C16H11IO (space group P1) | rVV10 (remark: without LO-TO splitting) | maximum zone-center phonon frequency (no LO-TO splitting): 3141 1/cm
COTe (space group R3m) | PBEsol+D3 (remark: without LO-TO splitting) | maximum zone-center phonon frequency (no LO-TO splitting): 1940 1/cm